First-principles data

Calculations on ordered Hf0.5Zr0.5O2 in Cmmm, #65 with MS2 yield an E − E(I41/a) of 29.58 meV atom⁻¹.
With MACE-MPA-0 (machine-learned potential), we obtain for rutile niobium dioxide an E − E(I41/a) of 23.30 meV atom⁻¹.